## SeBr2 (selenium dibromide) in P4_2/mnm
AFQMC on cohesion (with the RPA's size correction) results
auxiliary-field QMC cohesive energy E_coh: 1.74 eV per atom
correlation share of E_coh: 94 %

## Be3WN4 in Pmc21
AFQMC on cohesion (with the RPA's size correction) results
auxiliary-field QMC cohesive energy E_coh: 5.59 eV per atom
correlation share of E_coh: 45 %

## BaMgAsF in P4/nmm
AFQMC on cohesion (with the RPA's size correction) results
auxiliary-field QMC cohesive energy E_coh: 4.08 eV per atom
correlation share of E_coh: 32 %

## WO2 (tungsten dioxide) in P6_3/mmc
AFQMC on cohesion (with the RPA's size correction) results
auxiliary-field QMC cohesive energy E_coh: 6.72 eV per atom
correlation share of E_coh: 58 %
experimental value: WO2 (P21/c): cohesive energy 6.63 eV per atom (atomization enthalpy at 298 K, from measured heats, thermochemical cycle)

## BeAl2As2Te in P3m1
AFQMC on cohesion (with the RPA's size correction) results
auxiliary-field QMC cohesive energy E_coh: 3.73 eV per atom
correlation share of E_coh: 39 %

## keutschite (AgCu2AsS4)
AFQMC on cohesion (with the RPA's size correction) results
auxiliary-field QMC cohesive energy E_coh: 3.42 eV per atom
correlation share of E_coh: 59 %

## cubic BaZrO3 in Pm-3m
AFQMC on cohesion (with the RPA's size correction) results
auxiliary-field QMC cohesive energy E_coh: 6.89 eV per atom
correlation share of E_coh: 33 %

## Au2GeSiP2 in P1
AFQMC on cohesion (with the RPA's size correction) results
auxiliary-field QMC cohesive energy E_coh: 3.95 eV per atom
correlation share of E_coh: 58 %